Calculations on the Cl_Te-P_Te complex in zinc blende ZnTe with DFT (r2SCAN) (remark: the host may rearrange around Cl_Te–P_Te(-2)) yield an ε(-2/0) − Ev of 1.71 eV.